Q: What does r2SCAN+rVV10 give for R-3m YOF(0001) on Fm-3m CoSi2(111) (remark: this method missed its lab check)?
A: The film material's bulk static relative permittivity normal to the interface is 11.3 and the optical dielectric constant of the film's bulk crystal along the film normal is 3.11.

Task: estimate the r2SCAN+rVV10 result for the tetragonal BiOCl(001)/hexagonal WC(10-10) interface (remark: this method missed its lab check).
Answer: film material's bulk static relative permittivity normal to the interface 11.8 and optical dielectric constant of the film's bulk crystal along the film normal 4.77

Q: What does r2SCAN+rVV10 give for the cubic BaF₂(111)/body-centered cubic Mo(111) interface (remark: this method missed its lab check)?
A: The film material's bulk static relative permittivity normal to the interface is 7.33 and the optical dielectric constant of the film's bulk crystal along the film normal is 2.30.

Q: What does r2SCAN+rVV10 give for the rhombohedral YOF(01-12)/body-centered cubic Mo(111) interface (remark: this method missed its lab check)?
A: The film material's bulk static relative permittivity normal to the interface is 12.1 and the optical dielectric constant of the film's bulk crystal along the film normal is 3.31.

Q: What does r2SCAN+rVV10 give for the orthorhombic YAlO₃(001)/face-centered cubic Rh(110) interface (remark: this method missed its lab check)?
A: The film material's bulk static relative permittivity normal to the interface is 17.1 and the optical dielectric constant of the film's bulk crystal along the film normal is 3.94.

Task: estimate the r2SCAN+rVV10 result for the tetragonal Zr₃GeO₈(101)/face-centered cubic Al(111) interface, which rearranged (remark: this method missed its lab check).
Answer: film material's bulk static relative permittivity normal to the interface 24.4 and optical dielectric constant of the film's bulk crystal along the film normal 4.86

Q: What does r2SCAN+rVV10 give for I-42m Zr3GeO8(101) on Fm-3m Au(111) (remark: this method missed its lab check)?
A: The film material's bulk static relative permittivity normal to the interface is 24.4 and the optical dielectric constant of the film's bulk crystal along the film normal is 4.86.

Task: estimate the r2SCAN+rVV10 result for P63mc AlN(10-10) on Fm-3m HfN(100) (remark: this method missed its lab check).
Answer: film material's bulk static relative permittivity normal to the interface 7.74 and optical dielectric constant of the film's bulk crystal along the film normal 4.19

Q: What does r2SCAN+rVV10 give for the cubic MgAl₂O₄(100)/face-centered cubic Pt(100) interface (remark: this method missed its lab check)?
A: The film material's bulk static relative permittivity normal to the interface is 7.88 and the optical dielectric constant of the film's bulk crystal along the film normal is 2.94.

Task: estimate the r2SCAN+rVV10 result for Pm-3m BaZrO3(100) on Fm-3m Ag(100) (remark: this method missed its lab check).
Answer: film material's bulk static relative permittivity normal to the interface 50.1 and optical dielectric constant of the film's bulk crystal along the film normal 4.51

Task: estimate the r2SCAN+rVV10 result for P21/c La2SiO5(010) on P63/mmc Ru(0001) (remark: this method missed its lab check).
Answer: film material's bulk static relative permittivity normal to the interface 14.5 and optical dielectric constant of the film's bulk crystal along the film normal 3.65

Q: What does r2SCAN+rVV10 give for the HfO₂(011) [Pbca]/face-centered cubic Pt(111) interface (remark: this method missed its lab check)?
A: The film material's bulk static relative permittivity normal to the interface is 19.6 and the optical dielectric constant of the film's bulk crystal along the film normal is 4.79.

Q: What does r2SCAN+rVV10 give for the orthorhombic LaScO₃(100)/cubic Ir(100) interface (remark: this method missed its lab check)?
A: The film material's bulk static relative permittivity normal to the interface is 28.2 and the optical dielectric constant of the film's bulk crystal along the film normal is 4.65.

Q: What does r2SCAN+rVV10 give for the orthorhombic LaYO₃(100)/hexagonal WN(10-10) interface (remark: this method missed its lab check)?
A: The film material's bulk static relative permittivity normal to the interface is 27.6 and the optical dielectric constant of the film's bulk crystal along the film normal is 4.32.

Q: What does r2SCAN+rVV10 give for the orthorhombic YF₃(010)/cubic TaC(100) interface (remark: this method missed its lab check)?
A: The film material's bulk static relative permittivity normal to the interface is 8.93 and the optical dielectric constant of the film's bulk crystal along the film normal is 2.59.

Q: What does r2SCAN+rVV10 give for the monoclinic HfZrO₄(10-2)/cubic CoSi₂(110) interface (remark: this method missed its lab check)?
A: The film material's bulk static relative permittivity normal to the interface is 20.7 and the optical dielectric constant of the film's bulk crystal along the film normal is 4.86.

Task: estimate the r2SCAN+rVV10 result for the cubic ZrO₂(111) (distorted by relaxation)/face-centered cubic Rh(111) interface (remark: this method missed its lab check).
Answer: film material's bulk static relative permittivity normal to the interface 37.8 and optical dielectric constant of the film's bulk crystal along the film normal 5.33

Task: estimate the r2SCAN+rVV10 result for R-3m YOF(0001) on Fm-3m HfN(100) (remark: this method missed its lab check).
Answer: film material's bulk static relative permittivity normal to the interface 11.3 and optical dielectric constant of the film's bulk crystal along the film normal 3.11

Q: What does r2SCAN+rVV10 give for Fd-3m La2Zr2O7(110) on Fm-3m NiSi2(110) (remark: this method missed its lab check)?
A: The film material's bulk static relative permittivity normal to the interface is 28.1 and the optical dielectric constant of the film's bulk crystal along the film normal is 4.48.

Q: What does r2SCAN+rVV10 give for the tetragonal LaOF(001)/hexagonal WC(10-10) interface (remark: this method missed its lab check)?
A: The film material's bulk static relative permittivity normal to the interface is 10.7 and the optical dielectric constant of the film's bulk crystal along the film normal is 3.15.

Q: What does r2SCAN+rVV10 give for Pnma SrHfO3(101) on P63/mmc Ru(10-10) (remark: this method missed its lab check)?
A: The film material's bulk static relative permittivity normal to the interface is 27.9 and the optical dielectric constant of the film's bulk crystal along the film normal is 4.11.

Task: estimate the r2SCAN+rVV10 result for C2/c Ta2O5(111) on Fm-3m Ni(110) (remark: this method missed its lab check).
Answer: film material's bulk static relative permittivity normal to the interface 26.0 and optical dielectric constant of the film's bulk crystal along the film normal 5.01

Q: What does r2SCAN+rVV10 give for the trigonal La₂O₃(0001)/orthorhombic NiSi(001) interface (remark: this method missed its lab check)?
A: The film material's bulk static relative permittivity normal to the interface is 24.9 and the optical dielectric constant of the film's bulk crystal along the film normal is 4.42.

Q: What does r2SCAN+rVV10 give for the orthorhombic AlGaN₂(100)/hexagonal MoN(11-20) interface (remark: this method missed its lab check)?
A: The film material's bulk static relative permittivity normal to the interface is 8.63 and the optical dielectric constant of the film's bulk crystal along the film normal is 4.74.